[BLYP] SnSi6C (space group P-42m): minimum optical phonon frequency ω_min at the Γ point (imaginary modes negative) = 108.4 cm-1
[SevenNet-0 (machine-learned potential)] MnNi2Ga (space group P4/mmm) (remark: doubtful: it relaxed to a cell whose proportions differ from the given one's by over 8%): minimum optical phonon frequency ω_min at the Γ point (imaginary modes negative) = 94.90 cm-1
[SOGGA] ZrAgAl (space group P-6m2), -0.75% uniaxial strain along [0001]: minimum optical phonon frequency ω_min at the Γ point (imaginary modes negative) = 109.9 cm-1
[GGA-PBEsol] Pb4SSe2Te (space group Cmmm): minimum optical phonon frequency ω_min at the Γ point (imaginary modes negative) = 31.15 cm-1
[r²SCAN] V5Mo2 (space group I4/mmm), with the lattice vectors of Ta5Mo2: minimum optical phonon frequency ω_min at the Γ point (imaginary modes negative) = -53.91 cm-1
[GGA-PBEsol] KAuSe2O8 (space group P-1): minimum optical phonon frequency ω_min at the Γ point (imaginary modes negative) = 53.99 cm-1, average electronic part of the relative permittivity = 2.979, long-wavelength index of refraction (isotropic average) = 1.726
[GGA-PBEsol] Ca2MgSe3 (space group Cc): minimum optical phonon frequency ω_min at the Γ point (imaginary modes negative) = 32.04 cm-1, average electronic part of the relative permittivity = 4.260, long-wavelength index of refraction (isotropic average) = 2.064
[HSE] La3Cd2 (space group I4/mmm): minimum optical phonon frequency ω_min at the Γ point (imaginary modes negative) = 51.91 cm-1
[GGA-PBEsol] ordered Ga0.8Al0.2P0.8As0.2 (space group Imm2), (010) in-plane biaxial strain of +1.6%: minimum optical phonon frequency ω_min at the Γ point (imaginary modes negative) = 67.15 cm-1
[r²SCAN] InGa5P3Bi3 (space group P3m1): minimum optical phonon frequency ω_min at the Γ point (imaginary modes negative) = 18.27 cm-1
[HSE06+D3] COSe (space group R3m): minimum optical phonon frequency ω_min at the Γ point (imaginary modes negative) = 73.22 cm-1
[SevenNet-l3i5 (machine-learned potential)] LuPt (space group Cmcm): minimum optical phonon frequency ω_min at the Γ point (imaginary modes negative) = 58.01 cm-1
[MACE-MPA-0 (machine-learned potential)] Nb2Fe (space group P-3m1), on the lattice of Nb2Ru: minimum optical phonon frequency ω_min at the Γ point (imaginary modes negative) = 139.7 cm-1
[PET-OMat-S (machine-learned potential)] Cu2MgSiSe2Te2 (space group C2): minimum optical phonon frequency ω_min at the Γ point (imaginary modes negative) = 47.74 cm-1
[MACE-MPA-0+D3(BJ) (machine-learned potential)] CdI2-type VI2 (space group P-3m1): minimum optical phonon frequency ω_min at the Γ point (imaginary modes negative) = 96.54 cm-1
[DFT-LDA] Cs3Au2Cl (space group Immm): minimum optical phonon frequency ω_min at the Γ point (imaginary modes negative) = 23.55 cm-1